Q: What does r²SCAN+rVV10//rev-vdW-DF2 give for the reaction of adsorbed HCOOH with adsorbed O to give adsorbed HCOO and adsorbed OH on Ru(0001) pre-covered with 9.8 O atoms per nm² (A = 1.02 nm²) (remark: the same calculation in rev-vdW-DF2 missed its lab check on clean surfaces' barriers; the saddle is mainly another motion than the bond's breaking)?
A: The activation barrier for the back reaction starting from separately adsorbed products is 0.84 eV and the transition-state energy relative to that on the clean surface, both referenced to the gas phase is 0.55 eV.

Q: What does GGA-PBEsol give for the band of the rock of CH3 bonded to C (mixed with the rock of CH2 bonded to C and O; the 3rd highest in wavenumber of 3 such; 4 modes per cell) at the reacting site after the step O-H* + Si(OEt)4 → O-Si(OEt)3* + EtOH on amorphous InGaZnO4 with 6.9 OH per nm² (1.2 nm² cell) (remark: not checked against measurements; one small patch, and a learned potential made the glass; the product may have lower forms)?
A: The integrated IR absorption intensity per cell, polarised along the surface normal is 7.6 km/mol.

Q: What does HSE06 ΔSCF on r²SCAN geometries give for a Zn atom (with a share of the trapped electrons; neighbours O at 2.05, 2.05 and 2.09 Å; nearest metal Ga at 2.54 Å; 2.11 Å from the defect) at an O vacancy holding one H (charge -1; as H on metal; the missing O was bonded to 2 Ga and 2 Zn; nearest metals Ga at 1.8 Å, Zn at 2.1 Å, Zn at 2.1 Å, Ga at 2.4 Å and Ga at 3.3 Å) in gallium zinc oxide (amorphous, 2 Ga per 1 Zn) (remark: not checked against measurements; a learned potential made the glass; metals trap two of the electrons; includes a lasting rearrangement of the glass; without the cell's charged background, about 0.2 eV higher per unit of positive charge)?
A: The Zn 2p chemical shift in binding energy, referenced to the average of all Zn sites in the defect-free film is -0.02 eV.

Task: estimate the TASK result for near-interface V_Ga, fully strained (pseudomorphic) In₀.₅Ga₀.₅As on InP(001) (5.2 Å deep in In₀.₅Ga₀.₅As, measured from interface 1, 4-fold coordinated by As) (remark: one site in one model; a metastable level in HSE06; the same calculation in HSE06 missed its lab check).
Answer: energy of the -2/-3 transition level relative to the valence-band edge of In₀.₅Ga₀.₅As 0.52 eV

Task: estimate the HSE06+rVV10 on r²SCAN+rVV10 geometries result for Zr/1H-MoTe₂ monolayer with one upper-face Te monovacancy (one Zr atom, no substrate) (remark: not checked against measurements; from below, a trap on the path costs more to leave; leaving the opening costs more).
Answer: through-sheet diffusion barrier from above, starting at the landing site 4.13 eV and penetration barrier from below, relative to the landing site 0.12 eV

Q: What does harmonic transition-state theory on RPBE//rev-vdW-DF2 give for the reaction Rh(C2H4)2(acac)* → Rh(CH3C(O)CHC(CH2)O)(C2H4)2* + H* on Rh(111) precovered with 10.2 H per nm² (1.57 nm² cell, acac: acetylacetonate) (remark: any barrier to entering the layer is left out; may be too fast, as any rise to the separated fragments isn't counted)?
A: The log10 of the reactive uptake coefficient at 300 °C, excluding site blocking by the layer is -19.2.

Q: What does r²SCAN-D4/SMD//B3LYP-D4 with 12 explicit outer waters give for the acid ionization of [Bi(C₆H₅O₇)(H₂O)₄] to [Bi(C₆H₄O₇)(H₂O)₃]⁻ and H⁺ with loss of H₂O in aqueous solution (ligand, in any protonation state: citrate) (remark: the same calculation in ωB97M-V/SMD missed its lab check; the method's mean absolute error on like measurements is 2.6 log units)?
A: The acid ionization constant (pK_a) at 25 °C is 4.0.

Q: What does RPBE on rescaled rev-vdW-DF2 geometries give for Mo in place of one Ni atom 1.4 Å below the Al-terminated NiAl(100) surface (remark: the same calculation in rev-vdW-DF2 missed its lab check on pure metals; the clean slab may be magnetic)?
A: The formation energy of substitutional Mo on the Ni site, referenced to solid Mo and ferromagnetic solid Ni is 1.05 eV.

Task: estimate the ωB97M-V/SMD//B3LYP-D4 result for breaking of the Si-B bond in SiH₂(OH)-BH₃⁻ by NH₂O⁻ in aqueous solution, with the anion as a cluster model of boron-doped silicon (adduct-free direct pathway, 1 M etchant, 3 added explicit waters) (remark: this method missed its lab check; continuum solvation is poor at so high a charge).
Answer: electronic energy of the reactant complex relative to the isolated reactants -43.7 kJ/mol, ΔE_elec(TS1), H transfer, referenced to separated reactants 69.7 kJ/mol, electronic energy of the intermediate before bond cleavage, relative to separated reactants 8.2 kJ/mol, electronic energy of the second transition state relative to the separated reactants (Si-O forms and Si-B breaks) 13.8 kJ/mol and electronic energy of the post-reaction complex with respect to the separated reactants -153.4 kJ/mol

Task: estimate the r²SCAN+rVV10//rev-vdW-DF2 result for the reaction SiHCl3* → SiHCl2* + Cl* on Ni-terminated δ-Ni2Si(100) (axes b < a < c) precovered with 13.4 Si per nm² (1.05 nm² cell) (remark: the same calculation in rev-vdW-DF2 missed its lab check on clean surfaces' barriers; the surface itself rearranges).
Answer: activation barrier for the back reaction starting from separately adsorbed products 2.39 eV

Q: What does optB88-vdW//rev-vdW-DF2 give for the reaction MoH2Cp2* → MoHCp2* + H* on Mo(321) (remark: the same calculation in rev-vdW-DF2 missed its lab check; an adsorbate's ring lies on the surface, and has nearly left its metal; the barrier may be too low, as DFT didn't follow the whole path; it probably has a faster way to split)?
A: The barrier height from the adsorbed reactant to the transition state is 0.16 eV.

Q: What does harmonic transition-state theory on optB88-vdW//rev-vdW-DF2 give for F elimination from adsorbed MoF₆ to adsorbed MoF₅ on Si-terminated Mo₃Si(110) already carrying 14.8 F/nm² (A = 1.35 nm²) (remark: the same calculation in rev-vdW-DF2 missed its lab check on clean surfaces' barriers; the surface itself rearranges; the layer has a lower arrangement that the search missed; the saddle has no imaginary mode on a rigid slab; the layer rearranges into a higher form than its reference, and a lower one may exist; may include a further rebuilding of the surface)?
A: The 200 °C forward rate constant, log10(k/s⁻¹) is 7.1, the 300 °C forward rate constant, log10(k/s⁻¹) is 8.0 and the 400 °C forward rate constant, log10(k/s⁻¹) is 8.7.

Q: What does r²SCAN+rVV10 give for a slab model of the orthorhombic Pca21 ZrO₂ (001) surface (free-standing, 6 cation layers) (polarization along c, 1×2 cell, OH⁻-capped positive face and H⁺-capped negative face with 2 of each per cell, 1 La replacing Zr and 1 F replacing O per 53 Å² cell, dopants in the outermost cation layer of the H⁺-capped face) (remark: not checked against measurements)?
A: The mean Δ bond vector, doped vs undoped, cation layer 1 from the positive end of the polarization is 0.00 Å, the mean Δ bond vector, doped vs undoped, cation layer 2 from the positive end of the polarization is 0.01 Å, the mean Δ bond vector, doped vs undoped, cation layer 3 from the positive end of the polarization is 0.02 Å, the mean Δ bond vector, doped vs undoped, cation layer 4 from the positive end of the polarization is 0.05 Å, the mean Δ bond vector, doped vs undoped, cation layer 5 from the positive end of the polarization is 0.18 Å and the mean Δ bond vector, doped vs undoped, cation layer 6 from the positive end of the polarization is 0.33 Å.

Q: What does rev-vdW-DF2//PBE0-D3(BJ) give for the gas-phase reaction CF2C(OH)CHC(CF3)OH → CF2C(O)CHC(CF3)OH + H (remark: not checked against measurements)?
A: The ΔH_rxn at 298 K is 279.6 kJ/mol.

Q: What does harmonic transition-state theory on rev-vdW-DF2 give for the reaction cyclo[C(CH3)(NCH3)N(CH3)Si]* → SiC(CH3)(NCH3)2* on Ni/Si-terminated NiSi(010) (axes b < a < c) (remark: this method missed its lab check on barriers; a bond is so stretched that an adsorbate may be little more than its pieces; the barrier may be far too high, as the path may not begin at the reactant's lowest pose)?
A: The 200 °C forward rate constant, log10(k/s⁻¹) is 7.3, the 300 °C forward rate constant, log10(k/s⁻¹) is 8.2 and the 400 °C forward rate constant, log10(k/s⁻¹) is 8.9.

Task: estimate the r²SCAN ΔSCF result for niobium on the zirconium site adjacent to hafnium on the zirconium site (Nb_Zr–Hf_Zr) in monoclinic ZrO₂ (charge +1, atom: Nb with 7 O at 1.92 to 2.28 Å, part of the defect) (remark: such values missed their lab check, which had only other elements).
Answer: ΔE_B(Nb 3d) relative to Nb_Zr (q = +1) -0.01 eV, initial-state component of the Nb 3d XPS chemical shift, referenced to niobium substituting for zirconium in the +1 charge state -0.01 eV and Nb 3d XPS shift due to final-state effects (referenced to niobium substituting for zirconium in the +1 charge state) 0.00 eV

Task: estimate the r²SCAN+rVV10 result for Hf₀.₅Zr₀.₅O₂:(Ba,Nb) in the polar Pca2₁ phase, on 6.25% and 12.5% of cation sites respectively (mechanically free, single Hf₁₃Zr₁₃Nb₄Ba₂O₆₄ SQS, monodomain, long axis as 1, polarization as 3, sign of P taken from the fluorite reference).
Answer: e33^clamped-ion 0.63 C/m2, internal-strain contribution to the piezoelectric constant e33 -2.11 C/m2 and frozen-ion elastic constant C33 412 GPa

Q: What does transition-state theory on RPBE//r²SCAN+rVV10 give for the etch step (*O)3SiF + H2O(g) → (*O)2SiF(OH) + *OH (H2O breaking the Si-O back bond; biaxially strained by -4%) on (101)-oriented α-cristobalite SiO₂ with 4.9 single surface silanol groups per square nanometer (in-plane cell area of 1.50 nm²) (remark: r2SCAN+rVV10 missed its lab check on barriers)?
A: The log10 of the reaction rate per free site in s⁻¹ from the gas phase at 1 Torr and 25 °C is -26.6, the log10 of the reaction rate per free site in s⁻¹ from the gas phase at 1 Torr and 250 °C is -14.4, the log10 of the reaction rate per free site in s⁻¹ from the gas phase at 1 Torr and 600 °C is -7.8, the log₁₀ of the surface reaction rate constant k (s⁻¹) from the adsorbed state at 25 °C is -21.3, the log₁₀ of the surface reaction rate constant k (s⁻¹) from the adsorbed state at 250 °C is -7.1 and the log₁₀ of the surface reaction rate constant k (s⁻¹) from the adsorbed state at 600 °C is 0.5.

Task: estimate the r²SCAN+rVV10//rev-vdW-DF2 result for SiH₄ adsorbate on tetragonal MoSi₂(112) (Si termination) precovered with C₆H₆ at 1.8 nm⁻² (A = 1.65 nm²) (remark: the same calculation in rev-vdW-DF2 missed its lab check on clean surfaces).
Answer: adsorption energy E_ads (negative = bound) -0.29 eV

Task: estimate the r²SCAN result for one excess Ag atom in hydrogenated a-SiN at 20 at.% H (q = 0, mean over supercells) (remark: the glass is a bond-switching model; charge or spin leaves the guest in some cells).
Answer: Bader charge of Ag at the highest-energy point of the migration path 0.53 e, total magnetic moment at the transition state of migration 1 μB, shortest interatomic distance to Ag at the migration transition state 2.02 Å and strain energy of the amorphous host at the migration saddle point 2.83 eV

Q: What does harmonic transition-state theory on rev-vdW-DF2 give for the reaction HfH(cyclo[CCHCHCHCH])(NH)Cl* → HfH(cyclo[CCHCHCHCH])Cl* + NH* on Hf/N-terminated HfN(100) (remark: this method missed its lab check on barriers)?
A: The 200 °C forward rate constant, log10(k/s⁻¹) is -4.4, the 300 °C forward rate constant, log10(k/s⁻¹) is -1.3, the 400 °C forward rate constant, log10(k/s⁻¹) is 0.8 and the lg(k_rev/s⁻¹) at 300 °C, site-normalised, unit coverages is 10.4.

Q: What does r²SCAN give for an O atom (bonded to 1 In and 3 Zn; to 1 In and 2 Zn without the defect; 3.22 Å from the defect) at interstitial H (charge -1; as H on metal; nearest metals Zn at 1.6 Å, Zn at 1.8 Å, Zn at 2.9 Å, In at 2.9 Å and In at 3.1 Å) in indium zinc oxide (amorphous, 2 In per 1 Zn) (remark: not checked against measurements; a learned potential made the glass; usually not the lowest form at this charge; without the cell's charged background, about 0.2 eV higher per unit of positive charge; with the core hole its sign may differ)?
A: The ΔE_B(O 1s, initial state) with respect to the pristine-film O average is 0.22 eV and the O 1s binding energy shift in the initial-state approximation, relative to the same atom without the defect is 0.17 eV.

Task: estimate the RPBE//rev-vdW-DF2 result for AlH3(N(CH3)3) adsorbed on Al-terminated θ-CuAl2(001) precovered with 1.1 hfac per nm² (1.83 nm² cell, hfac: hexafluoroacetylacetonate) (remark: the same calculation in rev-vdW-DF2 missed its lab check on clean surfaces; the clean surface's cell may differ in width).
Answer: change in adsorption energy relative to the clean surface (positive = weaker binding) 0.04 eV

Task: estimate the r²SCAN-D4/SMD//B3LYP-D4 result for hydrolytic Si–Si scission of Si(OH)₃-Si(SiH₃)(GeH₃)₂, a cluster model for SiGe, in water (associative mechanism, in pure water, 3 extra water molecules treated explicitly) (remark: this method missed its lab check).
Answer: Gibbs energy of activation at 25 °C taken as the largest increase from the reactants or any preceding minimum 71.1 kJ/mol and per-bond log10 TST rate (rate in s⁻¹) in water alone at T = 25 °C 0.3